Simulation summary

## HfZr3 (P63/mmc)
PW91 results
average DOS within approximately ±0.2 eV of the Fermi level: 0.930 states/eV per atom

## orthorhombic Mg3Cu5(010) surface (Amm2), slab thickness = 12.0 Å
PBE results
remark: doubtful: the k-mesh, or the interpolation on it, may be too coarse
average DOS within approximately ±0.2 eV of the Fermi level: 0.376 states/eV per atom

## AuAg3, thin (0001)-oriented layer, thickness ~10 Å, Cu replacing the outermost Ag atoms
PBEsol results
remark: doubtful
average DOS within approximately ±0.2 eV of the Fermi level: 0.253 states/eV per atom

## tetragonal Fe4Ni (I4/mmm)
PBE results
remark: doubtful
average DOS within approximately ±0.2 eV of the Fermi level: 1.035 states/eV per atom

## HfTiSe2Te2 (Pm)
rev-vdW-DF2 results
average DOS within approximately ±0.2 eV of the Fermi level: 0.331 states/eV per atom

## tetragonal CoNiAl2(110) surface (P4/mmm), slab thickness = 4.1 Å
LDA results
average DOS within approximately ±0.2 eV of the Fermi level: 0.803 states/eV per atom
maximum site-projected spin moment: 0.000 μ_B

## orthorhombic TiAsTe(100) surface (Immm), slab thickness = 7.1 Å
LDA results
remark: doubtful
average DOS within approximately ±0.2 eV of the Fermi level: 0.520 states/eV per atom

## TaNb3, (110) film, about 12 Å thick, with Au for the outermost Nb
PBE results
average DOS within approximately ±0.2 eV of the Fermi level: 1.038 states/eV per atom

## monoclinic tungsten diphosphide
PBEsol results
average DOS within approximately ±0.2 eV of the Fermi level: 0.268 states/eV per atom

## TaReSi4 (C2/m)
PBEsol results
average DOS within approximately ±0.2 eV of the Fermi level: 0.201 states/eV per atom

## rhombohedral In2CO (R3m)
PBE results
average DOS within approximately ±0.2 eV of the Fermi level: 0.211 states/eV per atom

## monoclinic WReSe4 (Cm)
PBE+D3(BJ) results
average DOS within approximately ±0.2 eV of the Fermi level: 0.383 states/eV per atom

## SrHg, thin (110)-oriented layer, thickness ~8 Å, Lu replacing the outermost Sr atoms
PBE+D3(BJ) results
remark: doubtful
average DOS within approximately ±0.2 eV of the Fermi level: 0.934 states/eV per atom

## monoclinic ordered W0.5Mo0.5Si2(100) surface (C2/m), slab thickness = 11.7 Å
revPBE results
average DOS within approximately ±0.2 eV of the Fermi level: 0.378 states/eV per atom

## CoSBr (Pmmn), sheet, 2 layers
vdW-DF-cx results
remark: doubtful: differences from other cells or methods may come from unequal k-meshes, smearings or other settings
average DOS within approximately ±0.2 eV of the Fermi level: 0.328 states/eV per atom

## orthorhombic TiMo2(010) surface (Fmmm), slab thickness = 11.4 Å
r2SCAN+rVV10 results
average DOS within approximately ±0.2 eV of the Fermi level: 1.013 states/eV per atom

## cubic zirconium nitride(110) surface, slab thickness = 6.5 Å
PBEsol results
average DOS within approximately ±0.2 eV of the Fermi level: 0.487 states/eV per atom

## PtNiCu2 (Pmm2)
PBEsol results
average DOS within approximately ±0.2 eV of the Fermi level: 0.987 states/eV per atom
average v_F: 2.759 10⁵ m/s
modulus of rigidity (Hill average): 73.01 GPa
E_Hill: 196.1 GPa
Poisson's ratio (Voigt–Reuss–Hill average): 0.343
speed of sound (longitudinal, polycrystalline): 4.843 km s⁻¹

## CdZnO2 (P4/mmm), (110) surface, 9.1 Å film
PBEsol results
average DOS within approximately ±0.2 eV of the Fermi level: 0.046 states/eV per atom

## tetragonal TiRuNiGa(110) surface (P4mm), slab thickness = 8.7 Å
PBEsol results
average DOS within approximately ±0.2 eV of the Fermi level: 0.499 states/eV per atom

## monoclinic CoMoGe2 (P21)
PBE results
average DOS within approximately ±0.2 eV of the Fermi level: 0.859 states/eV per atom

## rhombohedral tin triphosphide(10-11) surface (R-3m), slab thickness = 10.9 Å
PBEsol results
average DOS within approximately ±0.2 eV of the Fermi level: 0.222 states/eV per atom

## Ti2GaSi, thin (010)-oriented layer, thickness ≈ 10 Å, indices referred to the ordered cell, Cd substituted for the outermost Ga
PBE results
average DOS within approximately ±0.2 eV of the Fermi level: 0.885 states/eV per atom
spin polarisation near the Fermi level: -7.17 %
maximum site-projected spin moment: 0.671 μ_B

## orthorhombic Mg2Cu(010) surface (Fddd), slab thickness = 8.9 Å
LDA results
remark: doubtful
average DOS within approximately ±0.2 eV of the Fermi level: 0.379 states/eV per atom